Calculations on GaN in P63mc (wurtzite structure, in tension along [2-1-10], other stresses relaxed) with DFT (r2SCAN) yield a lateral strain ε_lat normal to the plane containing the load axis and [0001] at 1% longitudinal tensile strain of -0.3 %, a lateral strain ε_lat normal to the plane containing the load axis and [0001] at 2.5% longitudinal tensile strain of -0.8 %, a lateral strain ε_lat normal to the plane containing the load axis and [0001] at 5% longitudinal tensile strain of -1.7 %, a lateral strain ε_lat normal to the plane containing the load axis and [0001] at 7.5% longitudinal tensile strain of -2.5 %, a lateral strain ε_lat normal to the plane containing the load axis and [0001] at 10% longitudinal tensile strain of -3.4 % and a lateral strain ε_lat normal to the plane containing the load axis and [0001] at 12.5% longitudinal tensile strain of -4.3 %.

With a collision-limit estimate on ωB97M(2)//PBE0-D3(BJ), we obtain for the gas-phase reaction WF5(SMe) → WF5 + SMe (remark: not checked against measurements) a log10 of the upper limit to the high-pressure-limit rate constant (s⁻¹) at 200 °C of -6.1, a log10 of the upper limit to the high-pressure-limit rate constant (s⁻¹) at 300 °C of -1.7 and a log10 of the upper limit to the high-pressure-limit rate constant (s⁻¹) at 400 °C of 1.4.

With DFT (PBEsol), we obtain for the band of the Si-O stretch of OH bonded to Si (mixed with the motion of the slab's own bonds; 2 modes per cell) at the reacting site before the step O-H* + SiMe3(NMe2) → O-SiMe3* + HNMe2 on 4H-SiC(0001), with one OH on each top Si atom (1.0 nm² cell) (remark: not checked against measurements; an idealized termination; rough, from few k-points) an IR intensity per cell summed over both in-plane directions of 42 km/mol.

Calculations on an antiparallel bilayer of HfSe2 on ZrSe2 in AbC BaC stacking (sites lettered from the bottom, anions in capitals, strained to a common lattice) with rev-vdW-DF2 with spin-orbit coupling (remark: not checked against measurements; rough, as the gap is nearly or fully closed) yield a vacuum-aligned VBM at Γ (upper-side vacuum) of -5.511 eV, a layer 1 character of the valence-band maximum (bottom layer = 1) of 22 %, a layer 2 character of the valence-band maximum (bottom layer = 1) of 78 %, a CBM energy at the M point referenced to the top-surface vacuum level of -5.403 eV, a layer-projected weight of the conduction band minimum (CBM) on layer 1 from the bottom of 98 % and a layer-projected weight of the conduction band minimum (CBM) on layer 2 from the bottom of 2 %.

With r2SCAN+rVV10, we obtain for a Se vacancy near the interface of amorphous HfO2 on monolayer WSe2 (at a depth of 1.6 Å in single-layer WSe2 from interface 1) (remark: one site in one model; one charge is only metastable; the same calculation in HSE06 missed its lab check) a (-1/-2) charge transition level above the VBM of monolayer WSe2 of 1.46 eV.

With HSE06 (partly with r2SCAN force constants) + T-matrix and Boltzmann transport, we obtain for interstitial Cu in zinc-blende BP in F-43m (charge +1, no free-carrier scattering) (remark: the same calculation in r2SCAN missed its lab check on dopants that give free carriers) a defect concentration for a 10% reduction in lattice thermal conductivity at room temperature of 1.6e+18 cm^-3 and a defect concentration for a 50% reduction in lattice thermal conductivity at room temperature of 4.5e+19 cm^-3.

With r2SCAN+rVV10, we obtain for SiMe3Cl adsorbed on bare NiSi(010), in the setting Pnma, whose b is the shortest axis (coverage 0.89 per nm², reacted: split into SiC3H9 (on Si) and Cl (on Si), 1 Si-Cl bond opened) (remark: not checked against measurements; the thin slab distorts; the surface is metastable, as it has a lower form; other products may be lower) a reactive adsorption energy E_ads vs. gas-phase adsorbate (more negative = stronger binding) of -1.73 eV.

Calculations on an O atom (bonded to 2 In and 2 Zn at 1.95 to 2.24 Å) in low-density a-InGaZnO4 model with ρ = 5.24 g·cm⁻³ (quenched sample no. 6, free of defects) with r2SCAN with semicore states (remark: such values missed their lab check; a learned potential made the glass) yield a ¹⁷O quadrupolar coupling constant C_Q of 1.74 MHz.

Calculations on the reaction CuI* + Al* → AlI* + Cu* on Cu(111) with harmonic transition-state theory on RPBE//rev-vdW-DF2 (remark: close to its periodic image, so may depend on the cell's size) yield a log10 of the backward rate constant in site⁻¹ s⁻¹ at 300 °C and unit coverages of 7.5.

With r2SCAN+rVV10, we obtain for the band of the Al-N stretch of NH2 bonded to Al and Mo (mixed with the rock of NH2 bonded to Al and Mo; wag of NH2 bonded to Al; one mode per cell) at the reacting site after the step N-H* + MoO2Cl2 → N-MoO2Cl* + HCl on AlN(10-10) slab with a single H adsorbed on every top-layer N and a single NH2 on every top-layer Al (0.9 nm² per periodic cell) (remark: not checked against measurements; the product may have lower forms) an I_IR per cell (E ⊥ surface) of 1.9 km/mol.

Calculations on the gas-phase dissociation GeMe(OMe) → Ge(OMe) + CH3 with PBE0-D3(BJ)//ωB97X-D3(BJ) (remark: not checked against measurements) yield an energy required to break the bond at T = 0 K of 2.73 eV.

Calculations on V_O near the a-HfO2/a-InGaZn4O7 interface (2.7 Å into the amorphous InGaZn4O7 from interface 1, total charge +1, reaction: H in the O vacancy → the vacancy + H on a nearby anion) with hybrid DFT (HSE06) (remark: one path at one site in one model; the reactants have a lower arrangement; not checked against measurements) yield a forward barrier height of 1.23 eV and an energy of the final state relative to the initial state of 0.17 eV.

With r2SCAN+rVV10, we obtain for a surface Ru atom (bonded to 6 Al and 4 Ru, and to 2 C and Ru of the adsorbate; 0.3 Å above the adsorbate-free surface's top heavy atom) beside reacted RuCp2 (split into C10H9Ru (on Al and Ru) and H (on Ru)) on bare RuAl(110) (coverage 1.00 per nm²) (remark: other products may be lower) a Ru–Ru bond length to the adsorbate of 2.99 angstrom.

With a collision-limit estimate on CCSD(T)//PBE0-D3(BJ), we obtain for the gas-phase reaction ZnCl(OCH2CF3) → ZnCl + OCH2CF3 (remark: not checked against measurements) a log10 of the upper limit to the high-pressure-limit rate constant (s⁻¹) at 200 °C of -24.0, a log10 of the upper limit to the high-pressure-limit rate constant (s⁻¹) at 300 °C of -16.5 and a log10 of the upper limit to the high-pressure-limit rate constant (s⁻¹) at 400 °C of -11.3.

With harmonic transition-state theory on RPBE//rev-vdW-DF2, we obtain for CH2NH_ad → CH2N_ad + H_ad on δ-Ni2Si (100) (Ni-terminated, axes b < a < c) a log10(k_1/s⁻¹), forward step, T = 200 °C of 0.0, a log10(k_1/s⁻¹), forward step, T = 300 °C of 2.3, a log10(k_1/s⁻¹), forward step, T = 400 °C of 3.9, a log10 of the backward rate constant in site⁻¹ s⁻¹ at 300 °C and unit coverages of 1.9 and a log10 of the reactive sticking coefficient at 300 °C of -8.9.

With HSE06-D3(BJ)//r2SCAN+rVV10, we obtain for the reaction O-TaCl4* + SiH4 → O-TaHCl3* + SiH3Cl (ligand swap with a co-reactant; following O-H* + TaCl5 → O-TaCl4* + HCl; the grafted Ta is bonded to one O and one OH of the surface) on hydroxylated α-cristobalite SiO2(101) with 4.9 single silanols per nm² (in-plane supercell area 1.63 nm²) (remark: not checked against measurements) an energy of adsorption before reaction, with negative values for bound states of -0.36 eV, an overall reaction energy, from separated reactants to separated products of 0.46 eV, a ΔE_rxn from the separated reactants to the separated products, at the most favourable site found of 0.40 eV, a reaction energy excluding product desorption (separated reactants to adsorbed products) of 0.10 eV and an E_des of the gaseous product of 0.36 eV.